CdIn4Sb4S (space group R3m) | r2SCAN+rVV10 | shear modulus: 21.0 GPa | Young's modulus: 54.7 GPa | Poisson ratio: 0.31 | density: 5.51 g/cm³ | hydrostatic bulk modulus: 47.0 GPa | universal anisotropy index: 0.73
FeNi3 (space group Pmmm) | r2SCAN | log moment slope with log volume: 0.52 | hydrostatic bulk modulus: 208 GPa